Calculated properties

HSE06 on r²SCAN+rVV10 geometries predicts that tetragonal (P42/nmc) HfO2 with Ni on 6.25% of the cation sites and compensating vacancies on 3.12% of the O sites (stress-free, one quasi-random Hf30Ni2O62 cell) (remark: the same calculation in r2SCAN+rVV10 missed its lab check; the tetragonal cell is distorted, and is tetragonal only on average) has an energy difference from the polar Pca2_1 phase, E − E(Pca2_1) of 12.3 meV per formula unit.
PBEsol+SOC + Landauer transport gives the W-terminated WC-type WC(0001) / bcc Mo(110) junction (bottom layer first, 14 lower to 15 upper surface cells, strain at most 1.1%, close-packed rows parallel) (remark: the same calculation in r2SCAN missed its lab check on sharp joins of pure metals; an idealized interface) a specific resistance (resistance × area) of 5.47 fΩ m², a mean probability of reflection for electrons arriving from the underlying WC of 43.4 %, a 1 − T̄ for electrons incident from the upper Mo (T̄ = mean transmission probability) of 89.8 % and a Landauer–Büttiker conductance per unit area of 0.1218 ×10¹⁵ S/m².
RPBE ΔSCF on r²SCAN+rVV10 geometries gives an O atom (bonded to N, and to Si of the surface) of intact adsorbed Co(CO)3(NO) on clean CoSi₂(111) surface with Si–Co–Si trilayer termination (0.91 nm⁻² coverage) (remark: its lab check passed, but had no case like this; at best metastable, as a reacted form is lower) an O 1s BE (vs. E_F, one-point calibration to experiment) of 530.93 eV.
HSE06+rVV10 on r²SCAN+rVV10 geometries gives one Ru atom on a substrate-free 1H-WSe₂ single layer with an isolated Se vacancy in the upper atomic plane of Se (adsorbed state reached from the upper face, periodic substrate layer of 80 atoms) a top filled electronic level, measured from the vacuum level on the side where the atom sits of -5.29 eV and a lowest unoccupied level relative to vacuum on the atom side of -3.48 eV.
r²SCAN+rVV10 gives an unsupported (101) nanosheet comprising 5 cationic layers of t-Hf₀.₅Zr₀.₅O₂ (P42/nmc) (indices defined for lattice constants 3.6, 3.6, 5.2 Å, hafnium and zirconium occupying alternate planes, double-sided adsorption with 1 HCl per side in a 45 Å² cell) (remark: not checked against measurements) an average bond distance of surface chlorine coordinated by 1 cation of 2.44 Å, an average Bader charge q(Cl) at surface sites with 1 nearest-neighbour cation of -0.67 e, a ⟨M–O⟩ bond length of 3-coordinated surface O atoms of 2.15 Å, an average q_Bader of surface O bound to 3 cations of -1.32 e, a ⟨M–O⟩ bond length of 4-coordinated surface O atoms of 2.21 Å and an average q_Bader of surface O bound to 4 cations of -1.33 e.
HISS predicts that substitutional S on the O site (S_O) in monoclinic hafnium(IV) oxide (O sublattice position coordinated by 3 Hf atoms, mean separation 2.08 Å, total spin magnetization 1 μB (charge state +1), 0 μB (charge state 0)) (remark: it has rearranged away from the named sites; one charge is never the lowest (negative U); such values missed their lab check) has a structural relaxation energy of the q = +1 state from the atomic positions of the q = 0 state of 1.14 eV, a Huang–Rhys factor on the q = +1 potential energy surface, starting from the q = 0 structure of 31, an effective phonon energy ħΩ in charge state +1, along the +1/0 configuration coordinate of 31 meV, a structural relaxation energy of the q = 0 state from the atomic positions of the q = +1 state of 1.58 eV, a Huang–Rhys factor on the q = 0 potential energy surface, starting from the q = +1 structure of 40 and an effective phonon energy ħΩ in charge state 0, along the +1/0 configuration coordinate of 36 meV.
B2GP-PLYP-D3(BJ)//ωB97X-D3(BJ) gives gaseous IrCp(CO)(SMe2) (name: carbonyl(cyclopentadienyl)(dimethyl sulfide)iridium) (remark: not checked against measurements; the ion is at best metastable; a dipole-bound anion wouldn't show in this basis) an electron affinity (adiabatic, anion in loosely held pieces) of -0.26 eV.
harmonic transition-state theory on optB88-vdW//rev-vdW-DF2 gives the surface reaction CH₃OH_ads → CH₃_ads + OH_ads over Co(0001) (remark: the same calculation in rev-vdW-DF2 missed its lab check on barriers; the path may rise further; a lower path, on which other bonds change too, may exist; only an estimate, as no saddle converged) a log10 k_fwd (s⁻¹) at 200 °C of 2.1, a log10 k_fwd (s⁻¹) at 300 °C of 3.7, a log10 k_fwd (s⁻¹) at 400 °C of 4.9, a base-10 logarithm of the per-site reverse rate constant in s⁻¹ at 300 °C and unit coverages of -4.0 and a log10 of the fraction of gas-phase collisions with the surface that lead to reaction at 300 °C of -7.2.
HSE06 predicts that interstitial oxygen in an m-HfO₂(010) stack contacted on both sides by W(110) electrodes (within the electrode, d = 2.5 Å from interface 1, 9.4×10¹³ cm^-2) (remark: one site in one model) has an oxygen Bader charge of -1.35 e.
HSE06 predicts that F on O's site in a stack of amorphous HfO2 between TiN(001) electrodes (8.5 Å from the electrode's outer plane at interface 1, in the amorphous HfO2, at a site bonded to 3 Hf, 8.6×10¹³ per cm²) (remark: one site in one model) has a stable charge state for E_F at the electrode Fermi level of 1 e, a number of electrons transferred from the defect to the electrode (Bader) of 0.43, a F–Hf bond length, the shortest bond of the F atom of 2.17 Å and a fluorine Bader charge of -0.83 e.
HSE06 predicts that a near-interfacial V_Si center in a SiO₂-on-Si(110) stack (in Si, 2.9 Å from interface 1, site coordinated by 4 Si, E_F at the Si VBM, chemical potential referenced to Si) (remark: one site in one model; a nearby site is lower; a lower state of another sort isn't counted; not checked against measurements) has a formation energy (q = +1) of 3.81 eV and a formation energy (q = -2) of 5.49 eV.
r²SCAN+rVV10//rev-vdW-DF2 predicts that C₆H₆/t-WSi₂(112) (Si-terminated) (remark: the same calculation in rev-vdW-DF2 missed its lab check on binding energies) has a harmonic Gibbs free energy of adsorption at 10 Pa and 200 °C of 0.18 eV, a harmonic Gibbs free energy of adsorption at 10 Pa and 300 °C of 0.44 eV and a harmonic Gibbs free energy of adsorption at 10 Pa and 400 °C of 0.70 eV.
PBE0-D3(BJ)/SMD//B3LYP-D4 with no outer waters gives the ligand-exchange equilibrium [Sb(OH)₄]⁻ + HF ⇌ [SbF(OH)₃]⁻ + H₂O in water (remark: not checked against measurements, and ωB97M-V/SMD's mean absolute error on binding constants is 8.1 log units) a log K value for the reaction at 25 °C of 11.7.
rev-vdW-DF2 gives Ti substituting for one Cu atom at a depth of 1.8 Å in Cu(100) a Ti z-coordinate relative to the top atoms of the clean slab (positive towards vacuum) of -1.67 Å, an off-center displacement of Ti of 0.09 Å, a d_min(Ti–Cu) of 2.55 Å, a Bader charge of the titanium atom of 1.23 e and a maximum displacement of the host atoms of 0.12 Å.
r²SCAN on r²SCAN+rVV10 geometries predicts that a self-supporting (112)-cut sheet of tetragonal anatase (I41/amd) TiO₂ made up of 6 layers of cations (29 Å² surface cell, 4 H₂O added to each of the top and bottom faces) (remark: not checked against measurements; these methods wrongly put other TiO2 phases below rutile) has an energy above the bulk rutile polymorph (P42/mnm) plus free H₂O at 0 K of -317.9 meV per cation and an energy of the parent bulk crystal relative to bulk rutile (P42/mnm) of -42.5 meV per cation.
HSE06 predicts that a substitutional Zn impurity complexed with a substitutional Ge impurity (Zn_Si–Ge_Si) in diamond cubic elemental silicon [Fd3̄m] (charge +1, spin 3/2, about C3v symmetry, nucleus: Si with 4 Si at 2.35 to 2.36 Å, 3.82 Å from the atom with the most spin, mean of 3 alike) (remark: the ground state is unsure; probably depends on the cell's size; sensitive to the k-mesh; the isotropic part lacks core polarization) has a ²⁹Si a_iso of 0.05 MHz and an anisotropic part b of the silicon-29 hyperfine interaction (where A∥ = a + 2b) of -1.42 MHz.
r²SCAN+rVV10 gives MeOH adsorbed on TiN(111), with a full layer of NH in the places of the next N (1.08 intact molecules per nm²) (remark: not checked against measurements; an idealized termination) an electronic adsorption energy ΔE_ads, exothermic negative of -0.44 eV.
rev-vdW-DF2 on r²SCAN+rVV10 geometries gives the reaction Si-CH3 + HCl → Si-Cl + CH4 of one molecule with one Si-CH3 bond in non-crystalline SiC hydrogenated to 42 at.% H (cell formula Si₄₀C₄₄H₆₀) (lowest among the bonds of this kind examined) (remark: barely checked against measurements; the glass is a bond-switching model; probably about 0.2 eV too low, to judge by coupled cluster on molecules) an energy of the transition state with respect to the separated reactants (free molecule and glass) of 0.86 eV.
ωB97M-V//ωB97X-D3(BJ) gives gaseous V(SH)3 (name: tris(sulfanyl)vanadium) (remark: not checked against measurements; unsure, as CCSD(T) disagrees) an adiabatic ionization energy of 8.43 eV.
rev-vdW-DF2 gives a (111)-oriented surface of Ni₂Si (dinickel silicide) [Pnma] (outer planes as cut: Ni/Ni/Ni/Ni at depths of 0.0/0.1/0.3/0.4 Å, axes: 5.0 × 3.7 × 7.0 Å) (remark: not checked against measurements) a work function φ of 4.89 eV. As measured, Ni2Si (Pnma) has a work function of 4.9 eV.
r2SCAN gives an O atom (bonded to 1 Ga and 2 Zn; to 1 In, 1 Ga and 2 Zn without the defect; 3.08 Å from the defect) at an O vacancy (charge 0; the missing O was bonded to 1 In, 1 Ga and 2 Zn; nearest metals In at 1.4 Å, Zn at 1.8 Å, Zn at 2.6 Å, Ga at 3.0 Å and Ga at 3.6 Å) in a-InGaZnO (In:Ga:Zn = 3:1:2) (remark: not checked against measurements; a learned potential made the glass; with the core hole its sign may differ) an O 1s binding energy shift in the initial-state approximation, relative to the O mean in the pristine film of -0.48 eV and a ΔE_B(O 1s, initial state) with respect to the same site in the defect-free cell of -0.26 eV.
ωB97M-V//ωB97X-D3(BJ) gives gaseous AsH(OEt) (name: ethoxohydridoarsenic) (remark: not checked against measurements) an adiabatic ionization energy of 7.76 eV.
r²SCAN+rVV10 predicts that a free-standing (001) film of 6 cation layers cut from antipolar orthorhombic (Pbca) ZrO2 (indexed on a 10.1 × 5.3 × 5.1 Å cell, at -1.5% biaxial strain, bare) (remark: this method missed its lab check) has a cation interlayer relaxation Δd_1,2 vs. bulk (counted from the surface inward, top and bottom averaged) of -1.3 %, a cation interlayer relaxation Δd_2,3 vs. bulk (counted from the surface inward, top and bottom averaged) of 0.1 % and a cation interlayer relaxation Δd_3,4 vs. bulk (counted from the surface inward, top and bottom averaged) of -0.1 %.
PBEsol + Landauer transport predicts that the (112̄0) twin–matrix interface in MoP (structure type WC) (remark: the same calculation in r2SCAN missed its lab check on pure metals' clean boundaries) has a specific resistance (resistance × area) of 5.82 fΩ m², a ⟨R⟩, average electron reflection probability of 78.3 % and a Landauer–Büttiker conductance per unit area of 0.1346 ×10¹⁵ S/m².